When Co5PdGe2Si in Amm2 is calculated with DFT-PBEsol, the ρ_calc is 8.834 g/cm³, the average nearest-neighbor distance is 2.293 Å, the lattice parameter along the a axis is 3.491 Å, the cell length b is 10.48 Å, the cell parameter along the c axis is 5.902 Å and the average distance from the Co site to its first coordination shell is 2.500 Å. Experiment gives Ti (P63/mmc) a density of 4.55 g/cm³ (printed as specific gravity). Experiment gives Ti (fcc, Fm-3m) a = 4.02 Å (film, nanostructure, nanocrystalline, initial growth stage, ion-beam sputtered). We ran DFT-PBE on Ti in Fm-3m and found that its ρ_calc is 4.600 g/cm³, its average nearest-neighbor distance is 2.902 Å, its lattice parameter along the a axis is 4.104 Å and its average of the 12 shortest interatomic distances from the Ti site is 2.902 Å.